KTlS2 (#187) / PET-OMat-S (machine-learned potential) / elastic stiffness constant C44 6.71 GPa / Poisson's ratio from the Hill-averaged bulk and shear moduli 0.335 / isotropic aggregate VP 2.507 km s⁻¹ / transverse elastic wave velocity in the polycrystal 1.248 km s⁻¹ / Debye temperature ΘD from the average sound velocity 132.3 K
SnGe (#156) / HSE12s / theoretical bandgap energy 0.0 eV
WPt5 (P-62m), at 3 GPa / HSE12s / electronic DOS in a window of about ±0.2 eV centered on the Fermi energy 0.808 states/eV per atom
Y4Hf3ZrBi4 (#12) / DFT-PBEsol / mean atomic volume 25 Å3/atom